DFT results

Experiment gives MoSe2 (P63/mmc) a static permittivity of 17.8 (2H, in the basal plane, infrared reflectivity). r2SCAN+D3 predicts that 2H-MoSe2 (P63/mmc) has a static permittivity of 13.